First-principles data

r²SCAN+rVV10 run on Bi2HgSe4 (space group C2/m, no. 12) finished: calculated band gap = 0.91 eV